Calculated properties

PBE+D3 predicts that a neutral hydrogen interstitial in Ga13C2 [R-3m] (30-atom cell) has an average DOS within approximately ±0.4 eV of the Fermi level of 0.207 states/eV per atom.

PBEsol predicts that a neutral silicon-site vacancy in beta1-trinickel silicide (32-atom cell) (remark: doubtful) has an average DOS within approximately ±0.4 eV of the Fermi level of 0.744 states/eV per atom and a spin polarisation in the vicinity of the Fermi level of -14.67 %.

revPBE gives niobium replacing zirconium (site 1 of 2) in HfZr2N3 [P-3m1] (25% Nb) an average DOS within approximately ±0.4 eV of the Fermi level of 0.291 states/eV per atom.

PBE predicts that LaNdH6 [R-3m] (remark: doubtful) has an average DOS within approximately ±0.4 eV of the Fermi level of 0.294 states/eV per atom and a spin polarisation in the vicinity of the Fermi level of 90.62 %.

PBEsol predicts that CaHgP [P-62m] has an average DOS within approximately ±0.4 eV of the Fermi level of 0.392 states/eV per atom.

r2SCAN gives antimony replacing germanium (site 1 of 4) in PbSi4CGe4 [Imm2] (25% Sb) (remark: doubtful) an average DOS within approximately ±0.4 eV of the Fermi level of 0.199 states/eV per atom.

rev-vdW-DF2 predicts that Pt3S2Se4 [C2/m] (remark: doubtful: the average over energy may be far from the value at the Fermi level itself, and can even change the other way) has an average DOS within approximately ±0.4 eV of the Fermi level of 0.211 states/eV per atom.

LAK gives niobium replacing titanium (6-fold site) in Ti3C2Ge [P6_3/mmc] (1 in 24) an average DOS within approximately ±0.4 eV of the Fermi level of 0.298 states/eV per atom.

optB88-vdW gives Si2CGe [P3m1] an average DOS within approximately ±0.4 eV of the Fermi level of 0.126 states/eV per atom.

PBEsol predicts that P substituting for Ge (site 2 of 2) in Si3CGe2 [P3m1] (12.5% P) has an average DOS within approximately ±0.4 eV of the Fermi level of 0.185 states/eV per atom.

r2SCAN+D3(BJ) predicts that arsenic replacing sulfur (next to 1 Mo and 2 Ti) in TiMo2TaS8 [Pmm2] (1 in 32) has an average DOS within approximately ±0.4 eV of the Fermi level of 0.454 states/eV per atom.

PBEsol gives a neutral Rb vacancy in RbKRhF6 [F-43m] (36-atom cell) (remark: doubtful) an average DOS within approximately ±0.4 eV of the Fermi level of 0.509 states/eV per atom and a spin polarisation in the vicinity of the Fermi level of -80.61 %.